When a Re_{Ge} center in alpha-GeSe is calculated with HSE06 (remark: this charge state isn't settled), the shortest Re–Se bond length, q = +1 is 2.51 Å, the magnitude of the Re displacement from its lattice site for defect charge +1 is 0.92 Å, the shortest Re–Ge bond length, q = 0 is 2.51 Å, the magnitude of the Re displacement from its lattice site for defect charge 0 is 1.01 Å, the shortest Re–Ge bond length, q = -1 is 2.47 Å and the magnitude of the Re displacement from its lattice site for defect charge -1 is 1.00 Å.